DFT results

r²SCAN run on cubic CaLaAgAu (F-43m) finished: interband contribution to ε_2 at 0.5 eV = 58, interband contribution to ε_2 at 0.75 eV = 43, interband contribution to ε_2 at 1 eV = 19, interband contribution to ε_2 at 1.25 eV = 11, interband contribution to ε_2 at 1.5 eV = 10, interband contribution to ε_2 at 2 eV = 11
r2SCAN+rVV10 run on monoclinic CdC5ONH5Cl2 (C2/c) finished: energy separation between the two highest valence bands = 0.39 eV
r²SCAN run on tetragonal Ta2WCo9 (P4/mmm) finished: unscreened free-electron (Drude) plasma energy = 3.48 eV, lowest of the three principal unscreened plasma energies = 3.21 eV, first (lowest) plasmon energy = 10.71 eV, solar absorptivity of the opaque material = 38 %, visible light transmission (VLT) through a 10 nm film = 8 %, hyperbolic bandwidth = 0.00 eV
r²SCAN run on cubic Th6Cd23 (Fm-3m) finished: enthalpy of formation = -0.2 eV/atom
r²SCAN run on tetragonal Ba3Ga2O6 (I4/mmm) finished: ab-plane effective electron mass = 0.32 m_0, electron effective mass along the c axis = 1.1 m_0
r2SCAN+rVV10 shifted to the HSE06 gap run on monoclinic AgGa2Br8 (C2/m) finished: computed absorption onset energy minus bandgap = 0.01 eV, direct absorption edge (α = 10 μm⁻¹) = 1.21 eV, direct optical absorption coefficient α at λ = 589 nm = 20 per μm, ideal PCE at 0.5 μm absorber thickness (direct transitions only) = 31.2 %
r²SCAN run on tetragonal Hf2BiSb (P4mm) finished: electric field gradient V_zz at Bi = 22.2 ×10²¹ V/m², EFG asymmetry parameter η at the Bi site = 0.00, unsigned quadrupole coupling constant (QCC) of Bi = 227 MHz, maximum bismuth nuclear quadrupole resonance (NQR) frequency = 37.8 MHz, electric field gradient V_zz at Sb = 6.55 ×10²¹ V/m², EFG asymmetry parameter η at the Sb site = 0.00
r²SCAN run on Heusler LiNi2Ge (Fm-3m) finished: CIELAB lightness L* = 76, CIE 1976 a* coordinate = -1, CIELAB b* = 9, chroma in the CIE L*a*b* colour space = 9